Calculated properties

ordered Sn<sub>0.75</sub>Si<sub>0.25</sub> (P6<sub>3</sub>mc) was studied in GFN1-xTB (tight binding), where its atomic volume equals 30.6 A^3/atom.
Within DFT (PBEsol), FeCoGa<sub>2</sub> (P4/mmm) (same cell size and shape as FePtGa<sub>2</sub>) is found to have a D(E) averaged from about 0.2 eV below to about 0.2 eV above E<sub>F</sub> of 0.869 states/eV per atom, a Fermi-surface average of v<sub>F</sub> of 2.340 10⁵ m/s, a spin polarization near the Fermi level of -58.15 % and a maximum spin magnetic moment on a single atom of 1.113 Bohr magnetons.
Within DFT-LDA, an ultrathin sheet of GST-124 (remark: doubtful) is found to have an ionization energy of 4.83 eV.
CrWN<sub>2</sub> (P-6m2) was studied in DFT (PBEsol), where its unit-cell parameter a equals 2.793 Å, its unit-cell edge length c equals 5.396 Å, its mass density equals 12.02 g/cm3 and its mean nearest-neighbour (NN) spacing equals 2.090 Å.
HfFeGe (P-62m) was studied in DFT-LDA, where its magnetic moment equals 0.20 μB per atom.
Within r2SCAN meta-GGA, PbSi<sub>5</sub>C<sub>3</sub>Ge<sub>3</sub> (P3m1) (under uniaxial strain of +1.5% in the [1-100] direction) is found to have a D(E) averaged from about 0.4 eV below to about 0.4 eV above E<sub>F</sub> of 0.086 states/eV per atom.
CeOSe (F-43m) was studied in DFT (PBE), where its mass density equals 6.161 g/cm3, its mean nearest-neighbour (NN) spacing equals 2.740 Å, its unit-cell parameter a equals 6.328 Å and its mean distance d<sub>avg</sub> of the 4 nearest atoms from the Se site equals 2.740 Å.
Hf<sub>2</sub>NbTiO<sub>8</sub> (Pmm2) was studied in WC, where its maximum spin magnetic moment on a single atom equals 0.506 Bohr magnetons.